Calculated properties

At the HSE06 on r2SCAN geometries level, an O atom (bonded to 3 In and 1 Zn; 3.60 Å from the defect) at interstitial H (charge +1; as a hydroxyl; nearest metals Ga at 2.3 Å, Zn at 2.5 Å, Zn at 2.5 Å, In at 2.6 Å and Zn at 2.7 Å) in am-InGaZnO4 (remark: such values missed their lab check; a learned potential made the glass) shows a ¹⁷O NMR quadrupolar coupling parameter C_Q of 2.17 MHz.